[HISS] α-Al2O3 [R-3c], In on Al's site, net spin 0 μB at charge 0 and 1 μB at charge -1 (remark: one charge is never the lowest (negative U); such values missed their lab check): Franck–Condon energy EFC in final charge state 0, from the ground-state geometry of initial charge state -1 = 1.77 eV, Huang–Rhys factor on the q = 0 potential energy surface, starting from the q = -1 structure = 38, 1D effective phonon energy ħΩ, charge 0, 0/-1 CCD = 41 meV, 1D effective phonon energy ħΩ, charge -1, 0/-1 CCD = 40 meV, photoluminescence linewidth at 0 K for recombination of a valence-band hole with the defect in charge state -1 = 0.73 eV
[r2SCAN] amorphous InGaZnO4, Zn atom (bonded to 5 O; 3.54 Å from the defect) at an O vacancy with one H 2.7 Å away (charge -1; as H on metal; the missing O was bonded to 1 In and 3 Zn; the metals nearest to the vacant site are In at 1.4 Å, Zn at 2.2 Å, Zn at 2.4 Å, Zn at 3.0 Å and In at 3.2 Å) (remark: not checked against measurements; a learned potential made the glass; metals trap two of the electrons, and in HSE06 such forms are almost never as stable as charge +1; includes a lasting rearrangement of the glass; without the cell's charged background, about 0.2 eV higher per unit of positive charge; with the core hole its sign may differ): initial-state Zn 1s core-level binding energy shift relative to the Zn average in the defect-free film = 0.19 eV, initial-state ΔBE(Zn 1s) vs. the same atom without the defect = -0.07 eV
[HSE06] Fe on Zr's site in free-standing monolayer 1T-ZrS2 (remark: the defect holds the carrier little better than the perfect sheet does; such values missed their lab check): (2+/+) CTL above the VBM = -0.25 eV, (2+/+) CTL below the CBM = 2.30 eV, (+2/+1) charge transition level relative to the vacuum level = -7.36 eV
[HSE06] GaN, N vacancy defect paired with an In dopant on a Ga site (Vac_N–In_Ga), most favourable atomic arrangement for each defect charge (remark: not checked against measurements): E_f(strained) − E_f(unstrained) for q = +2 at EF = E_VBM, hydrostatic ΔV/V0 = +1.5% = -199 meV, change in defect formation energy at +2% biaxial strain in the (001) plane for charge state +2, with the Fermi level at the VBM = -262 meV, ΔE_form (+1% strain, uniaxial stress ∥ [100], q = +2, EF at VBM, most stable orientation) = -43 meV
[r²SCAN+rVV10] α-cristobalite SiO2(101) slab bearing 4.9 single silanols (≡Si-OH) per square nanometer of surface, band of the O-H stretch of weakly hydrogen-bonded OH bonded to Si (the higher in wavenumber of 2 such; 3 modes per cell) at the reacting site before the step O-HfCl3* + Me2NNH2 → O-HfCl2(NHNMe2)* + HCl (earlier: HfCl4 binds at O-H and loses Cl as HCl), cell covering 1.6 square nanometres (remark: such values missed their lab check in r2SCAN+rVV10): intensity-weighted harmonic frequency ΣI_iω_i/ΣI_i = 3773 1/cm, harmonic wavenumber with deuterium substituted for hydrogen = 2748 1/cm
[r²SCAN+rVV10] otherwise clean AlN(11-20), reaction Cl* + H* → HCl(g) (recombinative desorption) at two bonded surface atoms (Al-Cl and N-H), calculated in a cell of 1.07 square nanometers (remark: this method missed its lab check on barriers; a lower path may exist; no saddle was found): activation energy = 2.67 eV
[r²SCAN+rVV10//rev-vdW-DF2] the reaction Ru(dmbd)(CO)3* → Ru(dmbd)(CO)2* + CO* on Ru(10-15), dmbd: 2,3-dimethylbutadiene (remark: the same calculation in rev-vdW-DF2 missed its lab check; an earlier saddle may be higher; it probably has a faster way to split; the top lies below the separated reactants or products): transition-state energy relative to the adsorbed reactant = -0.04 eV, TS energy vs. gas-phase reactant = -5.64 eV
[r²SCAN+rVV10] ZrO2(-111) (monoclinic phase, bare surface), ligand transfer O* + COCl2 → O-COCl* + Cl*, which hands Cl to a top Zr atom (originally bonded to 6 O), simulation cell with a 1.33 nm² cross-section parallel to the surface: chlorine-zirconium distance in the transition-state geometry, for the bond that forms = 3.31 angstrom, carbon-oxygen distance in the transition-state geometry, for the bond that forms = 2.29 angstrom, r(C-Cl) at the TS, bond broken = 1.76 angstrom, ν_imag of the transition state (lower bound) = 121 1/cm
[rev-vdW-DF2] O3 adsorbed on bare ZrN(100), coverage 0.73 per nm², reacted: split into 3 × O (on Zr), 2 O-O bonds opened (remark: the same calculation in r2SCAN+rVV10 missed its lab check; other products may be lower): reactive adsorption energy relative to the gas-phase molecule (negative = exothermic) = -11.61 eV
[PBEsol] an SnS-type monolayer of SiGeS2 (Si and S above, Ge and S below), relaxed from a polar start (remark: not checked against measurements; the polarization's branch is taken from another method; another form is lower than the polar one): in-plane polarization P_2D = 565 pC/m, effective charge per metal atom averaged over the polar displacement = 4.4 e
[RPBE on rescaled r²SCAN geometries] Pt2Al3 [P-3m1], free-standing (10-10) slab, 1.17 nm thick,, 10-layer slab, Al-terminated on both sides (remark: not checked against measurements): excess energy with respect to bulk at 0 K with metallic aluminum as the reference for surplus atoms = 0.200 eV atom⁻¹, nominal-area surface energy γ (0 K, excess atoms at the chemical potential of bulk Al metal) = 1.14 J m-2
[HSE06 on r²SCAN geometries] GaSb [F-43m], boron on the gallium sublattice at the Sb-core 90° Shockley partial dislocation, Burgers vector 1/6⟨112⟩, line along ⟨110⟩, glide plane (111), core structure: glide set, with the double-period reconstruction, one defect per 17.3 Å of line (remark: the same calculation in r2SCAN missed its lab check in Si; an electronic state is unsure): defect–dislocation binding energy for q = 0, positive for attraction = 0.37 eV
[PBEsol + Kubo-Greenwood] TiSi2 [Fddd], random distribution of Cr on the Ti sublattice, 11.9 per 100 lattice sites, i.e. 36% of the Ti sublattice, ferromagnetic initialization, static lattice, directionally averaged: residual resistivity ρ_↑ of the spin channel parallel to the initial magnetic moments = 310 micro-ohm cm, spin-down residual resistivity (spin antiparallel to the initial moments) = 300 micro-ohm cm
[PBEsol ΔSCF on r²SCAN+rVV10 geometries] bare CoSi2(111), ending in a Si-Co-Si trilayer, Cl atom (bonded to Si and Co of the surface; one of 2 alike) of reacted SnCl4 (split into Cl2Sn (on Co and Si) and 2 × Cl (on Co and Si)), coverage 0.91 per nm² (remark: its lab check passed, but had no case like this; other products may be lower): EB(Cl 2p3/2) (EF = 0, calibrated to one experimental line) = 198.94 eV
[DD-PBE0 on HSE06 geometries] ordered Hf0.5Zr0.5O2 [Pc], Mn dopant on a Hf site (Mn_Hf), polar orthorhombic phase, Hf and Zr in alternate (001) planes, charge 0, spin 3/2, about C1 symmetry, nucleus: Zr with 7 O at 2.03 to 2.31 Å, 3.38 Å from the atom with the most spin (remark: hardly checked against measurements for such a metal; the isotropic part lacks core polarization): Zr-91 spin-dipolar hyperfine constant A_dip (A∥ = A_iso + 2A_dip) = -0.39 MHz
[LC-ωPBE-D3(BJ)/SMD//B3LYP-D4] Ge–N bond cleavage in GeF3-NH2 (a cluster model of an oxidized germanium nitride surface) by H3PO4 in aqueous solution, 3 additional explicit H₂O, etchant at 1 mol L⁻¹, associative reaction path (remark: this method missed its lab check): Gibbs free energy of activation ΔG‡ at 25 °C for the greatest climb from the reactants or any previously reached minimum = 93.5 kJ/mol, log10(k_Eyring/s⁻¹) per bond at 25 °C with 1 mol/L etchant = -3.6
[RPBE//r²SCAN+rVV10] bare (001) face of tetragonal-phase SrTiO3, terminated by a TiO2 plane, etch step *OH + *OH → *O + H2O(g) (H2O forming from OH and a neighbouring OH; once the site has reacted with 2 HCl), simulation cell with a 1.21 nm² cross-section parallel to the surface (remark: not checked against measurements; a better way to the gas may need less): energy to desorb the gaseous product = 0.40 eV
[r²SCAN+rVV10] Mg adatom on Os(0001) (remark: this method missed its lab check on barriers): ΔE_hop, easy direction = 0.101 eV
[r²SCAN on HSE06 geometries] ZrSiO4 [I41/amd], P on Si's site next to Y on Zr's site, charge +1, spin 1/2, about Cs symmetry, nucleus: P with 4 O at 1.53 to 1.54 Å, part of the defect, 5.29 Å from the atom with the most spin: Voronoi atomic spin population ρ = 0.000 electrons
[harmonic transition-state theory on optB88-vdW//rev-vdW-DF2] elementary step Co(CO)4* → Co(CO)3* + CO* on CoAl(110) (Al/Co termination) precovered with 2.2 CH3CH(CH2)CH3 per nm², 0.91 nm² of surface per periodic cell (remark: the same calculation in rev-vdW-DF2 missed its lab check on clean surfaces' barriers; it may split as it lands; may be too fast, as any rise to the separated fragments isn't counted): log10 of the forward rate constant in s⁻¹ at 200 °C = 12.3, log10 of the forward rate constant in s⁻¹ at 300 °C = 12.4, log10 of the forward rate constant in s⁻¹ at 400 °C = 12.4
[HSE06 ΔSCF on r²SCAN+rVV10 geometries] amorphous HfO2 with a surface OH density of 6.7 nm⁻², N atom (in C7H11HfN; bonded to 2 C and Hf, and to Hf of the surface) of the adsorbed product of the step O-H* + O-Hf(C5H5)(NMe2)2* → (O)2Hf(C5H5)(NMe2)* + HNMe2 (earlier: HfCp(NMe2)3 binds at O-H and loses NMe2 as HNMe2), at a coverage of 0.84/nm² (remark: its lab check passed, but had no case like this; one small patch, and a learned potential made the glass; the product may have lower forms): N 1s binding energy (referenced to the vacuum level of the adsorbate-free surface, calibrated to one measured line) = 402.58 eV
[r2SCAN] LiF [Fm-3m], in tension along [111], other stresses relaxed (remark: past the first instability in r2SCAN): transverse strain ε_[1-10] under an applied tensile strain of 17.5% = -0.8 %, transverse strain ε_[1-10] under an applied tensile strain of 20% = -0.6 %, transverse strain ε_[1-10] under an applied tensile strain of 22.5% = -0.5 %, transverse strain ε_[1-10] under an applied tensile strain of 25% = -0.2 %, transverse strain ε_[1-10] under an applied tensile strain of 27.5% = 0.2 %, transverse strain ε_[1-10] under an applied tensile strain of 30% = 0.6 %
[RPBE ΔSCF on r²SCAN+rVV10 geometries] clean TiN(100), O atom (bonded to S, and to Ti of the surface) of intact adsorbed SOCl2, at a coverage of 0.86/nm² (remark: its lab check passed, but had no case like this; partly dissociated, with a bond stretched by over 18%; at best metastable, as a reacted form is lower): EB(O 1s) (EF = 0, calibrated to one experimental line) = 531.12 eV
[r²SCAN+rVV10] O-adsorbed GaAs(110) (θ = 0.7 O/nm², initially adsorbate-free surface), reaction 1/2 O2(g) → O(surface), simulation cell with a 1.35 nm² cross-section parallel to the surface (remark: this method missed its lab check on metals; a rebuilt layer, which a real surface needn't reach): ΔEr averaged over coverage from 0 to this value = -1.73 eV